1. Si–N bond cleavage by aqueous HF₂⁻ in the silicon nitride cluster model Si(NH₂)(OH)₂-N(SiH₃)₂, plus 3 explicit H2O, etchant conc. 1 M, proceeding associatively: PBE0-D3(BJ)/SMD//B3LYP-D4 (remark: this method missed its lab check) ΔG(TS4) vs. separated reactants (Si–N cleavage, 25 °C) 44.5 kJ/mol, Gibbs free energy change from the separated reactants to the product complex at 25 °C -42.4 kJ/mol
2. Si-N cleavage in SiH(NH₂)₂-NHSiH₃ (cluster model of H-rich nitride or polysilazane, water as reactant and solvent, assisted by H₃PO₄), plus 3 explicit H2O, etchant conc. 1 M, proceeding associatively: ωB97M-V/C-PCM//B3LYP-D4 (remark: this method missed its lab check; in ωB97M-V/SMD it lies below a neighboring minimum, so is no barrier from that side) TS4 Gibbs energy ΔG referenced to the separate reactants at 25 °C (transfer of hydrogen) -33.2 kJ/mol, Gibbs energy of the sixth transition state relative to the separated reactants (H transfer, 25 °C) -1.5 kJ/mol, Gibbs energy of the seventh transition state relative to the separated reactants (H transfer, 25 °C) 2.9 kJ/mol